Simulation summary

When a thin film exposing the (110) face of GdPtSi (roughly 7 Å in thickness, outermost Pt sites occupied by Pd) is calculated with HSEsol, the density of states within about 0.2 eV of the Fermi level is 0.407 states/eV per atom, the spin polarisation near the Fermi level is 21.84 % and the largest spin moment on one atom is 7.146 μB.